DFT results

## the reaction Ni(CO)4(g) + 2 SiH4(g) → NiSi2(s) + 4 CO(g) + 4 H2(g)
rev-vdW-DF2 results
remark: this method missed its lab check, putting depositions too far uphill
electronic reaction energy: 1.41 eV
reaction free energy with each gas at 1 bar (200 °C): -1.78 eV
reaction free energy with each gas at 1 bar (300 °C): -2.38 eV
reaction free energy with each gas at 1 bar (400 °C): -2.99 eV

## reaction Ru(EtCp)(dmpd)(g) + 28 H2O(g) → Ru(s) + 14 CO2(g) + 38 H2(g), dmpd: 2,4-dimethylpentadienyl
optB88-vdW//rev-vdW-DF2 results
remark: this method missed its lab check, putting depositions too far uphill
electronic reaction energy: 12.12 eV
reaction free energy with each gas at 1 bar (200 °C): -6.42 eV
reaction free energy with each gas at 1 bar (300 °C): -8.88 eV
reaction free energy with each gas at 1 bar (400 °C): -11.44 eV

## IrF6 (g) + 3 SiH(CH3)3 (g) = Ir (s) + 3 SiF(CH3)3 (g) + 3 HF (g)
optB88-vdW//rev-vdW-DF2 results
remark: this method missed its lab check, putting depositions too far uphill
electronic reaction energy: -9.93 eV
reaction free energy with each gas at 1 bar (200 °C): -11.13 eV
reaction free energy with each gas at 1 bar (300 °C): -11.40 eV
reaction free energy with each gas at 1 bar (400 °C): -11.68 eV

## the reaction TiCpCl3(g) + 21/2 SiH2Cl2(g) → TiSi2(s) + CpH(g) + 7 SiHCl3(g) + 3/2 SiCl2(g) + 13/2 H2(g)
optB88-vdW//rev-vdW-DF2 results
remark: this method missed its lab check, putting depositions too far uphill
electronic reaction energy: 2.81 eV
reaction free energy with each gas at 1 bar (200 °C): 0.38 eV
reaction free energy with each gas at 1 bar (300 °C): -0.06 eV
reaction free energy with each gas at 1 bar (400 °C): -0.50 eV

## reaction MoHCp(CO)3(g) + 1/4 CH3CH2OH(g) → Mo(s) + 13/8 CH2CHCCH(g) + 1/4 CH3CHO(g) + 3/2 CO2(g)
RPBE//rev-vdW-DF2 results
remark: this method missed its lab check, putting depositions too far uphill
electronic reaction energy: 2.61 eV
reaction free energy with each gas at 1 bar (200 °C): 0.89 eV
reaction free energy with each gas at 1 bar (300 °C): 0.55 eV
reaction free energy with each gas at 1 bar (400 °C): 0.20 eV

## the reaction Ru(EtCp)2(g) + 1/2 Si2H6(g) → RuSi(s) + 2 cyclo[C(CHCH3)CHCHCHCH](g) + 5/2 H2(g)
RPBE//rev-vdW-DF2 results
remark: this method missed its lab check, putting depositions too far uphill
electronic reaction energy: 0.80 eV
reaction free energy with each gas at 1 bar (200 °C): -1.64 eV
reaction free energy with each gas at 1 bar (300 °C): -2.07 eV
reaction free energy with each gas at 1 bar (400 °C): -2.50 eV

## reaction 7/2 [Al(N(CH3)2)3]2(g) + 3 [CuCl]3(g) → Cu9Al4(s) + 3 AlCl3(g) + 21 CH3NCH2(g) + 21/2 H2(g)
optB88-vdW//rev-vdW-DF2 results
remark: this method missed its lab check, putting depositions too far uphill
electronic reaction energy: 24.66 eV
reaction free energy with each gas at 1 bar (200 °C): 0.07 eV
reaction free energy with each gas at 1 bar (300 °C): -4.23 eV
reaction free energy with each gas at 1 bar (400 °C): -8.55 eV

## the reaction MoOCl4(g) + 7/2 SiH2I2(g) → MoSi2(s) + 5/6 SiCl4(g) + 2/3 SiClI3(g) + H2O(g) + 5 HI(g)
rev-vdW-DF2 results
remark: this method missed its lab check, putting depositions too far uphill
electronic reaction energy: -0.81 eV
reaction free energy with each gas at 1 bar (200 °C): -2.37 eV
reaction free energy with each gas at 1 bar (300 °C): -2.69 eV
reaction free energy with each gas at 1 bar (400 °C): -3.00 eV